First-principles data

calcium lanthanum antimonide CaLa2Sb2 in No. 139, (114) slab | r²SCAN+rVV10 | surface energy γ: 0.8 J m-2
Mg3TeO6 in No. 148 | Boltzmann equation in r²SCAN | Wigner coherence term as a fraction of the total lattice thermal conductivity at 300 K (r2SCAN, Boltzmann transport): 7.18 % | κL anisotropy (max/min) at 300 K from the r²SCAN phonon BTE: 1.00 | smallest principal value of the lattice thermal conductivity tensor at 300 K from the Boltzmann transport equation with r²SCAN: 8.41 W/(m K) | r2SCAN BTE mode-averaged phonon linewidth normalized by frequency at 300 K: 1.64 % | r2SCAN direction-averaged lattice thermal conductivity κL at 300 K: 8.42 W/(m K)
titanium tin selenide Ti4SnSe8 in No. 166, gap: HSE06, wavelength: 365, period: 100, width: 30, height: 150 | an index that was given by hand (remark: with an index that was given by hand) | wire grid polarizer contrast ratio at 365 nm: 21.8 dB | WGP transmittance at 365 nm: 65 % | real part of the film's complex refractive index at 365 nm: 2.12 | thin-film extinction coefficient (k) at λ = 365 nm: 2.12
Ga4GeBi2Te (213) in No. 121 | r²SCAN+rVV10 | surface energy γ: 0.7 J m-2
Pd2Au3In3 intermetallic in No. 189, (0001) slab | r²SCAN+rVV10 | workfunction: 4.4 eV
TiMn2Ga5 intermetallic in No. 139 | DFT (r2SCAN) | bulk modulus B0: 98 GPa
MnFe3 intermetallic in No. 223, (211) slab | DFT (r2SCAN) | workfunction: 4.1 eV
CsSi3As3 in No. 55 | hybrid DFT (HSE06) | calculated electronic band gap: 1.9 eV
BaGa2GeS6 in P1 | hybrid DFT (HSE06) | ΔEf: -1.1 eV/atom
KCu2NbSe4 in Ama2 | DFT (r2SCAN) | modulus of rigidity: 10 GPa | elastic modulus: 27 GPa
Ti5NbC3 in C2/m | DFT (r2SCAN) | ΔEf: -0.7 eV/atom
barium tantalum oxide BaTa2O6 in No. 55, (100) slab | DFT (r2SCAN) | surface energy γ: 0.9 J m-2
scandium magnesium silicide Sc2MgSi2 in No. 127, (210) slab | DFT (r2SCAN) | workfunction: 4.2 eV
barium silver germanide BaAgGe in No. 44 | linear response in r²SCAN | electron-phonon mass enhancement parameter λ: 0.188
Bi3O2S3 in I4/mmm | HSEsol | calculated minimum vertical gap between the valence and conduction bands: 0.77 eV | calculated density: 7.81 g/cm^3 | decomposition energy ΔEd (compound minus competing phases): 38 meV atom⁻¹
InCr(BO3)2 (01-12) in No. 148 | r²SCAN+U | surface energy γ: 1.2 J m-2
TaIr2 intermetallic in No. 63 | DFT (r2SCAN) | volume: 15 A^3/atom
inverse Heusler Fe2RhGe | DFT (r2SCAN) | ΔEf: -0.2 eV/atom
Cu2BeGeS4 in No. 82 | DFT (r2SCAN) | calculated electronic band gap: 1.3 eV
magnesium iron gallium oxide MgFeGaO4 in No. 91 | DFT (r2SCAN) | lowest optical phonon frequency: 134 cm⁻¹
zircon (ZrSiO4) | hybrid DFT (HSE06) | ε_inf: 3.68 | lowest zone-center optical phonon frequency: 146 cm⁻¹ | maximum phonon frequency ω_max at Γ (with NAC): 1111 cm⁻¹; vs expt.: electronic permittivity = 3.84 (zircon, at optical frequencies, approximate)
BaSrInSbO6 in F-43m | G0W0@r²SCAN (with r²SCAN's spin-orbit coupling added) | smallest direct bandgap in single-shot GW (G₀W₀) with spin–orbit effects: 3.44 eV | calculated Eg,dir − Eg (G0W0+SOC): 0.00 eV
CaMn4Al8 intermetallic in No. 139 | DFT (r2SCAN) | ΔEf: -0.3 eV/atom
orthorhombic NH4MnF3 | r²SCAN+U | ΔEf: -1.6 eV/atom